crystal & space group & theory & result \\
\hline
Zr4AsN2S & P-6m2 & r2SCAN & heat of formation -1.69 eV/atom \\
Ir2Zr12Te3Se & P-6 & PBEsol & atomic volume 20.7 Å³/atom \\